First-principles data

| Formula | Symmetry | System | Functional | Surface energy [J m-2] |
|---|---|---|---|---|
| mercury tin selenide Hg₂SnSe₄ | I-4, no. 82 | (1 0 0) surface | r2SCAN+rVV10 | 0.55 |
| Mg₂Ni₃Pt intermetallic | R-3m, no. 166 | (11-23) surface | r2SCAN | 1.84 |